ordered In0.25Al0.75P [#115], at a pressure of 1 GPa / HSE06 / calculated direct gap Eg,dir: 2.266 eV
Ba3Bi2 [#164] / TASK / calculated direct gap Eg,dir: 1.401 eV
AlBGaN3 [#44] / revM06 / calculated direct gap Eg,dir: 6.594 eV
Al2GaN5Sc2 [#160], in the Sc2InAl2N5 lattice / r2SCAN0 / calculated direct gap Eg,dir: 3.796 eV